compound	space group	case	theory	result
CsTl2NbS4	I-42m	-	HSE	lattice constant a 7.794 Å; lattice constant c 8.531 Å; density 4.888 g/cm³; mean distance to the nearest neighbour 2.652 Å
C18H12N6NiS4	P-1	pressurized to 4 GPa	HISS	theoretical smallest direct gap 2.235 eV